Calculated properties

Calculations on the reaction Al(hfac)I2* → AlI2* + hfac* on Al-terminated θ-CuAl2(001) (hfac: hexafluoroacetylacetonate) with r²SCAN+rVV10//rev-vdW-DF2 (remark: the same calculation in rev-vdW-DF2 missed its lab check; an adsorbate has partly split) yield an activation barrier relative to the adsorbed reactant of 0.83 eV. With optB88-vdW//rev-vdW-DF2, we obtain for the reaction HCN* → CN* + H* on Si-terminated ZrSi2(021) (axes c < a < b) (remark: the same calculation in rev-vdW-DF2 missed its lab check; the surface itself rearranges) an activation barrier relative to the adsorbed reactant of 1.29 eV and an apparent activation energy relative to the gas-phase reactant of -0.51 eV. Calculations on the decomposition of surface-bound CCHCHCHC to surface-bound CHCHC and CHC on silicon-terminated TaSi2(10-12) with RPBE//rev-vdW-DF2 (remark: the surface itself rearranges) yield an activation barrier relative to the adsorbed reactant of 0.92 eV. With optB88-vdW//rev-vdW-DF2, we obtain for the reaction BN* → B* + N* on Mo(321) (remark: the same calculation in rev-vdW-DF2 missed its lab check) an activation barrier relative to the adsorbed reactant of 1.57 eV. Calculations on the reaction Al(CH3)* → Al* + CH3* on Al-terminated γ-TiAl(110) with optB88-vdW//rev-vdW-DF2 (remark: the same calculation in rev-vdW-DF2 missed its lab check) yield an activation barrier relative to the adsorbed reactant of 1.22 eV. With RPBE//rev-vdW-DF2, we obtain for MoO(NH2)* dissociation to MoO* + NH2* on β-Mo2N(001) (Mo/N termination) an activation barrier relative to the adsorbed reactant of 1.35 eV. With rev-vdW-DF2, we obtain for the reaction Rh(cod)* → Rh(cyclo[CH2CH2CHCHCH2CHCHCH])* + H* on Rh(211) (cod: 1,5-cyclooctadiene) (remark: this method missed its lab check) an activation barrier relative to the adsorbed reactant of 0.53 eV. Calculations on the reaction SiHCl* → SiCl* + H* on Si-terminated C49-TiSi2(021) (axes a < c < b) with optB88-vdW//rev-vdW-DF2 (remark: the same calculation in rev-vdW-DF2 missed its lab check) yield an activation barrier relative to the adsorbed reactant of 0.36 eV. With r²SCAN+rVV10//rev-vdW-DF2, we obtain for CH3CH2C(O)CHCHCHC(ads) → CH3CH2C(O)CHCCHC(ads) + H(ads) on the Ru(0001) surface (remark: the same calculation in rev-vdW-DF2 missed its lab check) an activation barrier relative to the adsorbed reactant of 0.39 eV. With optB88-vdW//rev-vdW-DF2, we obtain for the reaction CNH* → NH* + C* on Si-terminated hexagonal MoSi2(10-11) (remark: the same calculation in rev-vdW-DF2 missed its lab check) an activation barrier relative to the adsorbed reactant of 1.37 eV. With RPBE//rev-vdW-DF2, we obtain for the reaction AlF2I* → AlFI* + F* on Al/Ni-terminated NiAl(110) (remark: a bond is so stretched that an adsorbate may be little more than its pieces) an activation barrier relative to the adsorbed reactant of 0.57 eV. With rev-vdW-DF2, we obtain for SiClOC(CH3)(CHC(CH3)(O))* → acac* + SiCl* on the Si-terminated CoSi2(111) surface (acac: acetylacetonate) (remark: this method missed its lab check) an activation barrier relative to the adsorbed reactant of 1.10 eV. With RPBE//rev-vdW-DF2, we obtain for the reaction N2H4* → NH2NH* + H* on Ir(111) precovered with 1.2 (MeCp) per nm² (1.61 nm² cell) an activation barrier relative to the adsorbed reactant of 0.92 eV and a reverse E_a relative to isolated adsorbed products of 0.79 eV. With optB88-vdW//rev-vdW-DF2, we obtain for SiH3N(CH3)2* → N(CH3)2* + SiH3* on Si-terminated RhSi(011) (MnP-type, b < a < c) (remark: the same calculation in rev-vdW-DF2 missed its lab check; it probably has a faster way to split) an activation barrier relative to the adsorbed reactant of 0.63 eV and an apparent activation energy relative to the gas-phase reactant of -1.07 eV. With optB88-vdW//rev-vdW-DF2, we obtain for Al(C2H5)3Cl* → Al(C2H5)3* + Cl* on Al/Sc-terminated Al3Sc(111) (remark: the same calculation in rev-vdW-DF2 missed its lab check; the barrier may be too low, as DFT didn't follow the whole path) an activation barrier relative to the adsorbed reactant of 0.17 eV. Calculations on SiH2OC(CH3)(CHC(CH3)(O))* → SiHOC(CH3)(CHC(CH3)(O))* + H* on Ni/Si-terminated NiSi(111) with RPBE//rev-vdW-DF2 (remark: the barrier may be too low, as DFT didn't follow the whole path) yield an activation barrier relative to the adsorbed reactant of 0.38 eV.